Computed values

Crystal	Space group	Case	Method	Remark	Result
dissociation step RhH(PF3)4(ad) → RhH(PF3)3(ad) + PF3(ad) on Rh(111) precovered with 1.9 × 10¹⁴ PF3/cm²	-	1.57 nm² cell	optB88-vdW//rev-vdW-DF2	the same calculation in rev-vdW-DF2 missed its lab check on clean surfaces' barriers; it binds differently on the clean surface; the clean surface's value is doubtful	TS energy shift, covered minus clean surface, gas-referenced -0.69 eV
monoclinic ZrO2	P21/c	C on O's site next to N on O's site, charge +2, spin 1/2, on the O site with 3 Zr at a mean 2.09 Å and the O site with 3 Zr at a mean 2.09 Å, about C1 symmetry, nucleus: C with 1 N at 1.23 Å and 2 Zr at 2.29 to 2.41 Å, part of the defect and with the most spin	PBEsol on HSE06 geometries	-	¹³C Fermi contact term a 21.5 MHz; dipolar ¹³C hyperfine coupling constant T (A∥ = a_iso + 2T) 32.0 MHz; ∫(ρ↑ − ρ↓) dV over the atom's Voronoi cell 0.345 electrons
Ia-3 In2O3 with 9.5×10²⁰ As atoms/cm³ occupying 3.12% of the In positions	-	periodic array of neutral dopants, site beside 6 O, at the undoped r2SCAN lattice, site symmetry 1, no spin-orbit coupling	TASK on r²SCAN geometries	not checked against measurements; another form is close in energy, and other methods may prefer it	calculated gap between occupied and unoccupied bands of the doped supercell at the sampled k-points 1.425 eV
monoclinic hafnium oxide	-	F–Lu defect pair (F_O–Lu_Hf), charge +1, spin 1/2, on the O site with 3 Hf at a mean 2.08 Å, about C1 symmetry, nucleus: Hf with 7 O at 2.06 to 2.18 Å, 2.13 Å from the atom with the most spin	DD-PBE0 on HSE06 geometries	the isotropic part lacks core polarization	A_iso(¹⁷⁷Hf) -20.1 MHz; ¹⁷⁷Hf anisotropic hyperfine parameter b (A∥ = a + 2b) 0.83 MHz
bare Ni(111) substrate	-	ordered monolayer of the carboxylic acid C7H5F9O2 (R-COOH → RCOO* + ½ H2, R = 1H,1H,2H,2H-perfluorohexyl), 2.75 molecules per nm², 1 per cell	rev-vdW-DF2	not checked against measurements; uncertain by about 0.2 μB	coating-induced spin moment change of the ferromagnetic slab 0.0 μB per molecule
zinc blende SiGe	-	B–vacancy defect pair (B_Si–V_Si), an ordered alloy, net spin 2 μB at charge -1 and 1 μB at charge -2	DD-r²SCAN	the spin is unsure; the pair isn't bound at some charges; such values missed their lab check	vertical optical emission energy, conduction band to defect, charge -1 before capture 0.20 eV; E_opt (vertical), electron photoionization to the conduction band from charge -2 0.47 eV; vertical PL energy, valence band hole captured by the defect at q = -2 0.63 eV; Franck-Condon photoionization energy for hole release from charge -1 0.90 eV
a-Ga-Zn-O (cation ratio Ga:Zn = 1:1)	-	O atom (bonded to 1 Ga and 3 Zn at 1.87 to 2.13 Å), defect-free, quenched sample 5	HSE06 on r²SCAN geometries	such values missed their lab check; a learned potential made the glass	nuclear quadrupole coupling constant C_Q of ¹⁷O -3.94 MHz
bond scission in adsorbed CH3CCH2 yielding CH3CCH* + H* on the Ni/Si termination of NiSi(010) (Miller indices for b < a < c)	-	-	r²SCAN+rVV10//rev-vdW-DF2	the same calculation in rev-vdW-DF2 missed its lab check	forward activation barrier from the adsorbed reactant 0.70 eV
molybdenum	No. 229	interstitial-substitutional H-S pair (S on the Mo site), 108-site supercell, 3.76 Å apart, sharing 1 host neighbour, H beside 4 Mo	DFT-r2SCAN	-	change in total relaxation volume on association of the two defects 0.1 Å³; largest displacement among the host lattice atoms 0.11 Å; Bader charge on H -0.52 e; d_min(H-Mo) 1.83 Å; Bader charge on S -1.03 e; d_min(S-Mo) 2.53 Å
free-standing (111) slab of monoclinic (P21/c) HfO2 with 6 cation layers	-	bare, doped with 1 Al for Hf and 1 interstitial H per 49 Å² cell, dopants in the outermost cation layer	one-shot HSE06 on r²SCAN+rVV10 orbitals and geometries	not checked against measurements	dopant solution energy (sources: corundum and H2O, sink: monoclinic HfO2) 0.023 eV per Al
hydroxylated α-cristobalite SiO2(101) (single silanols, 4.9 OH/nm²)	-	reaction O-W(NtBu)2(NMe2)* + NH3 → O-W(NtBu)(NH2)(NHtBu)(NMe2)* (addition across a double bond; following O-H* + W(NtBu)2(NMe2)2 → O-W(NtBu)2(NMe2)* + HNMe2; the grafted W is bonded to one O of the surface), 1.63 nm² cell	r²SCAN+rVV10	-	saddle-point distance R(H···N) of the bond formed in the reaction 1.19 Å; saddle-point distance R(W···N) of the bond formed in the reaction 2.74 Å; TS bond length of the scissile N-H bond 1.43 Å; imaginary wavenumber of the transition state (lower limit) 1063 cm-1
zinc-blende AlAs	F-43m	C on As's site next to Si on Al's site, charge 0, C3v symmetry, local vibrational mode: the 3rd highest of 5 found about its light atoms, mostly of atoms other than the defect's Si and C, 2-fold degenerate, in a phonon gap	HSE06 at r²SCAN's lattice	its lab check passed, but had no case like this; further local modes may be missing	harmonic mode frequency ω (64-site supercell, Brillouin zone sampled at one point) 292 cm-1
gallium nitride	-	Mn–S defect pair (Mn_Ga–S_N), net spin 3 μB at charge +2 and 4 μB at charge +1	DFT-r2SCAN	the pair isn't bound at some charges; from an extrapolated curve; such barriers missed their lab check, and real ones can be far lower	classical electron trapping barrier from configuration-coordinate potential energy curves, defect charge +2 before capture 1.09 eV
Y2Si2O7 glass	-	one triplet O2 molecule, at one cell's bottleneck, centred 1.75 Å from the nearest atom of the undisturbed glass, closest contact O to O 2.23 Å	transition-state theory on r²SCAN+rVV10	not checked against measurements; a learned potential made the glass; bonds of the glass change; the search can miss sites where the gas takes an electron or reacts; what the saddle joins is unconfirmed; the barrier is only a lower bound for its path; the gas is partly an ion, which semilocal DFT favours; some of the gas's spin passes to the glass; one of the path's saddles is unconfirmed, so the barrier may be too low; a lower path may be missing; uncertain by an order of magnitude or more; a real film may be far more permeable	cell-specific log10 permeability (mol/(m s Pa), dilute gas, T = 25 °C) -61.9; cell-specific log10 permeability (mol/(m s Pa), dilute gas, T = 200 °C) -44.8; cell-specific log10 permeability (mol/(m s Pa), dilute gas, T = 400 °C) -36.1; cell-specific log10 permeability (mol/(m s Pa), dilute gas, T = 900 °C) -27.2
magnesium oxide	-	interstitial Cu, charge +2, 1 unpaired electron	r²SCAN + T-matrix	not checked against measurements; the defect's scattering is probably a little low; a charged defect's resonance can depend on the cell's size; leaves out scattering by the defect's spin or reorientation	lowest frequency of resonant phonon scattering, identified from phase shifts, sharp or broad 1.7 THz
bare Si(111)-(2×2) surface with adatoms	-	reaction GeH3SiH3(g) → GeH3* + SiH3* (dissociative adsorption; GeH3 goes to the Si adatom and SiH3 to the Si rest atom) at an adatom and the nearest rest atom (bare Si and bare Si), 1.54 nm² cell	r²SCAN+rVV10	not checked against measurements	adsorption energy prior to reaction, negative for binding -0.37 eV; energy of reaction, from isolated reactants to product -2.17 eV
sapphire (alumina)	-	Mg–N defect pair (Mg_Al–N_O), charge -1, spin 1/2, about C1 symmetry, nucleus: O with 3 Al at 1.82 to 1.92 Å and 1 Mg at 1.97 Å, 2.88 Å from the atom with the most spin	DFT-HSE06	-	smallest-magnitude principal value of the ¹⁷O hyperfine tensor -5.11 MHz; intermediate-magnitude principal value of the ¹⁷O hyperfine tensor -5.13 MHz; largest-magnitude principal value of the ¹⁷O hyperfine tensor -15.5 MHz; core-polarization contribution to the ¹⁷O isotropic hyperfine coupling constant 2.48 MHz
GeS2 glass	-	one N2 molecule	r²SCAN on r²SCAN+rVV10 geometries	not checked against measurements; a learned potential made the glass; in some cells the top is approximate, as no saddle converged, or one of the path's saddles is unconfirmed, so the barrier may be too low, or the energy may include a settling of the glass	median activation energy of permeability for 5 model cells (peak of the lowest-barrier path across the glass, gas-phase reference) 0.73 eV; migration barrier from the lowest-energy site to the highest saddle point on the most favorable path through the glass, median across 5 simulation cells 0.73 eV
4H-silicon carbide	-	S–O defect pair (S_C–O_i), 4H polytype, charge +1, spin 1/2, on the quasi-cubic site of C, about C1 symmetry	DFT-HSE06	this charge is never the stable one	integrated spin density summed over all C sites 0.78 electrons; integrated spin density summed over all O sites 0.12 electrons; integrated spin density summed over all S sites 0.00 electrons; integrated spin density summed over all Si sites 0.10 electrons
gaseous SiH3(SMe)	-	name: (methanethiolato)silane	binary-encounter-Bethe (BEB) theory on G0W0 levels//ωB97X-D3(BJ)	not checked against measurements	electron-impact total ionization cross section (TICS) at 10 eV 0.119 Å²; electron-impact total ionization cross section (TICS) at 12 eV 0.623 Å²; electron-impact total ionization cross section (TICS) at 15 eV 2.11 Å²; electron-impact total ionization cross section (TICS) at 20 eV 5.03 Å²; electron-impact total ionization cross section (TICS) at 30 eV 8.91 Å²; electron-impact total ionization cross section (TICS) at 50 eV 11.5 Å²
wurtzite GaN alloyed with Mg and Hf at 16.7% and 16.7% of the cation sites, respectively	-	(0001) film at +2% biaxial strain, one quasi-random Ga32Mg8Hf8N48 cell, uniform polarization reversal through the layered hexagonal structure	DFT-PBEsol	not checked against measurements	activation barrier for ferroelectric switching 230.3 meV per formula unit; ΔE(reversed − initial), same dopant site occupancy -0.7 meV per formula unit; switched charge density along c divided by two (P_s) 110.5 μC cm⁻²
boron nitride	No. 216	O–S defect pair (O_N–S_N), in its lowest form at each charge	DFT-r2SCAN	not checked against measurements	V_rel (q = 0) 13.2 Å³; lowest (most negative or least positive) strain derivative of the formation energy among defect orientations, (001) biaxial tension, q = 0 -611 meV/%; biaxial strain coefficient of the defect formation energy ((001) plane, tensile positive), highest value over all orientations, charge state 0 -306 meV/%; dE_f/dε for uniaxial stress ∥ [110] (ε > 0 in tension, q = 0, min. over orientations) -450 meV/%; strain derivative of the defect formation energy for uniaxial stress along [110] (tensile strain positive), charge state 0, maximum over defect orientations -140 meV/%
a-Ga-Zn-O (cation ratio Ga:Zn = 2:1)	-	Ga atom (neighbours O at 1.81, 1.84 and 1.91 Å; H at 1.54 Å; nearest metal Zn at 3.03 Å; 1.54 Å from the defect) at an O vacancy holding one H (charge +1; as H on metal; the missing O was bonded to 2 Ga and 1 Zn; nearest metals Ga at 2.1 Å, Zn at 2.4 Å, Ga at 2.5 Å, Ga at 2.6 Å and Zn at 3.2 Å)	HSE06 ΔSCF on r²SCAN geometries	not checked against measurements; a learned potential made the glass; without the cell's charged background, about 0.2 eV higher per unit of positive charge	ΔBE(Ga 2p) relative to the Ga mean in the defect-free film 0.04 eV
adsorbed triethylgallium on an adsorbate-free Cu(100) surface	-	coverage 0.99 per nm², intact	r²SCAN+rVV10	partly dissociated, with a bond stretched by over 18%	Bader charge on the adsorbate (net, positive for electron loss) -0.22 e; change in surface work function due to the adsorbate -0.59 eV
Ga on Si's site near the interface of SiO2 on the polar faces of GaN	-	1.3 Å into the amorphous SiO2 from interface 2, the N face, (000-1), of GaN against SiO2, at a site bonded to 1 N + 3 O	HISS	one site in one model; shallow levels aren't counted	most stable defect charge state with the Fermi energy at the valence-band maximum of GaN 1 e; stable charge state at the CBM of GaN -1 e
gallium phosphide	-	Ga-on-P antisite defect, charge +1, spin 3/2, about Td symmetry	r²SCAN on HSE06 geometries	the ground state is unsure	integrated spin density summed over all Ga sites 1.93 electrons; integrated spin density summed over all P sites 1.07 electrons
SiH3(NiPr2) on clean In0.5Ga0.5As(110)	-	coverage 0.69 per nm², intact	r²SCAN+rVV10	the alloy is an ordered stand-in	min. d(H–In), adsorbate H to surface In 2.14 Å; largest change in Si-H bond length on adsorption 0.059 Å; largest change in Si-N bond length on adsorption -0.015 Å
In2O3 in the amorphous phase	-	O atom (bonded to 4 In; 3.57 Å from the defect) at an O vacancy holding one H (charge +1; as H on metal; the missing O was bonded to 4 In; nearest metals In at 2.0 Å, In at 2.3 Å, In at 2.4 Å, In at 2.8 Å and In at 4.0 Å)	DFT-r2SCAN	not checked against measurements; a learned potential made the glass; without the cell's charged background, about 0.2 eV higher per unit of positive charge; with the core hole its sign may differ	initial-state O 1s core-level binding energy shift relative to the O average in the defect-free film 0.44 eV; initial-state O 1s core-level binding energy shift relative to the same atom in the defect-free structure -0.04 eV
cation-codoped polar orthorhombic HfO2 containing La (6.25% of cation sites) and Ta (6.25% of cation sites)	-	(001) film at 0% biaxial strain, one quasi-random Hf28La2Ta2O64 cell, uniform polarization reversal with oxygen crossing the cation planes, through Pbcm	r²SCAN+rVV10	-	mean anion displacement relative to the cations 0.711 Å; anion effective charge Z_eff averaged over its displacement -2.04 e
zinc blende ZnS with Cd on 33.3% of the cation sites	-	stress-free, one quasi-random Zn32Cd16S48 cell	r²SCAN+rVV10	not checked against measurements	relative energy with respect to the wurtzite phase -4.8 meV per formula unit
the gas-phase abstraction Hf(N(CH3)2)4 + CH3 → Hf(CH3NCH2)(N(CH3)2)3 + CH4	-	-	ωB97M-V//ωB97X-D3(BJ)	this method missed its lab check on activation energies	activation enthalpy at 298 K relative to the separated reactants on the doublet surface 32.9 kJ/mol
IGZO	No. 10	W-for-Ga substitution, Ga and Zn ordered in rows, charge +2, spin 1/2, about Cs symmetry, nucleus: W with 5 O at 1.84 to 2.11 Å, part of the defect and with the most spin	DFT-HSE06	transition-metal guests' couplings missed their lab check; sensitive to the k-mesh; much of the isotropic part may be the PAW potential's error; the PAW potential made test molecules' isotropic parts too large; the orbital term is left out, and may be large; the isotropic part lacks core polarization; in a test radical the isotropic part was over 25% off the all-electron value	¹⁸³W Fermi contact coupling a_iso -144 MHz